Formula, Case, Theory, Remark, Result
amorphous GaZnO_x (Ga/Zn = 5/1), "Ga atom (bonded to 4 O at 1.84 to 1.94 Å), pristine structure from quench run 2", r2SCAN with semicore states, such values missed their lab check; a learned potential made the glass, C_Q (e²qQ/h) of ⁷¹Ga 20.5 MHz
4H-silicon carbide, "Re substitutional on Si, quasi-cubic Si site, spin moment 2 μB in charge state +1 and 1 μB in charge state 0", DD-r2SCAN, -, "mass-weighted lattice relaxation ΔQ between the +1 and 0 charge states 1.29 amu^½ Å; largest atom displacement on changing charge state, +1/0 0.08 Å"
"Si(111), with one H on each top Si atom", "surface Si atom (bonded to 3 Si, and to O of the adsorbate; level with the adsorbate-free surface's top heavy atom) beside reacted acetic acid (turned into C2H5O2 (with H from the slab, on Si)), coverage 0.87 per nm²", HSE06 ΔSCF on r2SCAN+rVV10 geometries, other products may be lower, "Si 2p3/2 BE (vs. E_vac of the adsorbate-free surface, one-point calibration to experiment) 104.85 eV; Si 2p3/2 core-level shift with respect to the substrate line 0.79 eV"
amorphous 4:2:3 indium-gallium-zinc oxide, "In atom (neighbours O at 2.06, 2.07, 2.23 and 2.26 Å; nearest metal In at 2.89 Å; 2.14 Å from the defect) with the most spin in its sphere at an O vacancy (charge +1; the missing O was bonded to 3 In; nearest metals In at 2.1 Å, In at 2.1 Å, In at 2.5 Å, Zn at 2.9 Å and In at 3.3 Å)", LAK on r2SCAN geometries, a learned potential made the glass; it may ionize in a larger cell; this form is never the stable one in HSE06, integrated s spin density within the atom's PAW sphere 0.061 electrons; atomic p spin population (PAW sphere) 0.027 electrons; d contribution to the atomic spin moment inside the PAW sphere 0.012 electrons
carbon-doped oxide (SiCOH) with one CH3 for every three Si (amorphous Si30C10O55H30 model), "one Kr atom, site of lowest insertion energy in one supercell, nearest atom of the unperturbed glass 3.23 Å from its center, tightest contact Kr–H 3.25 Å", rev-vdW-DF2 on r2SCAN+rVV10 geometries, not checked against measurements; the glass is a bond-switching model, "dissolution energy (referenced to the free gas, negative if favorable) -0.28 eV"
2H-aluminum nitride, "Ge substitutional on N, charge 0, spin 1/2, about C1 symmetry, nucleus: Al with 3 N at 1.88 to 1.89 Å and 1 Ge at 2.26 Å, 2.26 Å from the atom with the most spin", PBEsol on HSE06 geometries, -, quadrupole coupling constant CQ(²⁷Al) 3.29 MHz; spin density integrated over the atom's Voronoi cell 0.009 electrons
bare TiN(100), "diethyl disulfide adsorbed, 1.16 nm² cell", r2SCAN+rVV10, -, "Δμz of the cell on adsorption, with z along the outward normal and positive meaning positive end outward 0.22 e Å; work function change ΔΦ on adsorption -0.35 eV; ZPE correction to E_ads 0.00 eV; entropy change on adsorption (harmonic approximation, 250 °C, 1 bar) -175 J/(mol K)"
α-aluminum oxide, "complex of a C substitutional on O and the H interstitial, charge 0, spin 1/2, about C1 symmetry, nucleus: H with 1 C at 1.09 Å and 1 Al at 1.86 Å, part of the defect, 1.09 Å from the atom with the most spin", PBEsol on HSE06 geometries, -, isotropic ¹H HFCC a_iso -18.6 MHz; ¹H anisotropic hyperfine constant b (A∥ = a + 2b) -16.4 MHz; spin density integrated over the atom's Voronoi cell 0.061 electrons